First-principles data

| crystal | space group | system | method | result |
|---|---|---|---|---|
| Ca$_{3}$Zn$_{2}$Ga | P$\bar{3}$m1 | (10$\bar{1}$0) plane strained biaxially by +0.5% | GGA-PBEsol | near-Fermi-level density of states (DOS, window half-width ≈ 0.4 eV) 0.570 states/eV per atom; total energy per atom referenced to zero strain 0.159 meV atom⁻¹; ⟨σ$_{∥}$⟩ (tension positive) 0.399 GPa |
| IrGe4 | P3121 | -4.5% biaxial strain in the (0001) plane | N12 | near-Fermi-level density of states (DOS, window half-width ≈ 0.4 eV) 0.261 states/eV per atom |
| Ti$_{5}$Cr$_{3}$C$_{2}$N$_{2}$ | C2 | - | N12 | near-Fermi-level density of states (DOS, window half-width ≈ 0.4 eV) 0.846 states/eV per atom; degree of spin polarisation around E$_{F}$ 7.29 %; maximum site-projected spin moment 1.185 Bohr magnetons |
| Ta$_{4}$TiV$_{3}$Fe$_{4}$ | P2/m | - | HSE | near-Fermi-level density of states (DOS, window half-width ≈ 0.4 eV) 0.521 states/eV per atom |